Computed values

r2SCAN meta-GGA gives neutral Va_Al (3-fold site) in CoAl3 (#164) (supercell size: 36 atoms) a mean radial shift ⟨Δr⟩ of the defect's first neighbours (negative if inward) of -0.113 Å and a maximum host-atom displacement Δr_max of 0.170 Å.
r2SCAN meta-GGA gives a neutral Mg vacancy in Ba2Mg3Ag (R-3m) (24-atom cell) a mean radial shift ⟨Δr⟩ of the defect's first neighbours (negative if inward) of 0.175 Å and a maximum host-atom displacement Δr_max of 0.373 Å.
DFT (PBEsol) gives a neutral La vacancy (10-fold site) in La4B2N5 (C2/m) (33-atom cell) a mean radial shift ⟨Δr⟩ of the defect's first neighbours (negative if inward) of 0.185 Å and a maximum host-atom displacement Δr_max of 0.290 Å.
r2SCAN meta-GGA predicts that neutral Va_In (site 1 of 8) in In8N3Sb5 (#8) (supercell size: 48 atoms) has a mean radial shift ⟨Δr⟩ of the defect's first neighbours (negative if inward) of 0.876 Å and a maximum host-atom displacement Δr_max of 0.883 Å.
DFT (PBEsol) predicts that neutral Va_Gd (site 2 of 4) in Gd2Ge2O7 (#1) (supercell size: 44 atoms) (remark: doubtful) has a mean radial shift ⟨Δr⟩ of the defect's first neighbours (negative if inward) of 0.150 Å and a maximum host-atom displacement Δr_max of 0.608 Å.
r2SCAN meta-GGA predicts that neutral Va_Na in NaBa3SbO6 (#167) (supercell size: 44 atoms) has a mean radial shift ⟨Δr⟩ of the defect's first neighbours (negative if inward) of 0.086 Å and a maximum host-atom displacement Δr_max of 0.092 Å.
r2SCAN meta-GGA predicts that neutral Va_Pd in Yb2Pd2In (#127) (supercell size: 40 atoms) has a mean radial shift ⟨Δr⟩ of the defect's first neighbours (negative if inward) of 0.002 Å and a maximum host-atom displacement Δr_max of 0.059 Å.
r2SCAN meta-GGA predicts that neutral Va_Pb (site 3 of 4) in Pb3SSe2 (#2) (supercell size: 24 atoms) has a mean radial shift ⟨Δr⟩ of the defect's first neighbours (negative if inward) of 0.066 Å and a maximum host-atom displacement Δr_max of 0.203 Å.